- CaIn2S4 [P-3m1]: DFT-HSE06 calculated bandgap 1.6 eV [lab value: CaIn2S4 (Fd-3m): band gap 1.98 eV]
- Cs2Au2BrCl5 [Cmmm]: DFT-HSE06 calculated bandgap 0.7 eV
- As2Se2S [Cm]: DFT-HSE06 calculated bandgap 0.6 eV [lab value: As2Se2S (amorphous): optical gap 1.94 eV]
- Ba5Fe11O20(BO3) [P1]: DFT-r2SCAN calculated bandgap 1.4 eV
- monoclinic CsLuI2Cl2 [P2/c, No. 13]: r2SCAN+rVV10 calculated bandgap 4.0 eV
- antifluorite Rb2Se: r2SCANh calculated bandgap 2.7 eV
- triclinic lithium magnesium beryllium hydride Li2MgBeH6 [P-1, No. 2]: DFT-HSE06 calculated bandgap 4.2 eV
- orthorhombic strontium manganese bismuth arsenide Sr2Mn2BiAs3 [Imm2, No. 44]: DFT-HSE06 calculated bandgap 0.3 eV